DFT results

Formula	Method	Remark	ΔrE for separately adsorbed species [eV]
elementary step CHNH₂* + * → CNH₂* + H* on Ni₂Al₃(10-11) with Al termination	r²SCAN+rVV10//rev-vdW-DF2	not checked against measurements	-0.11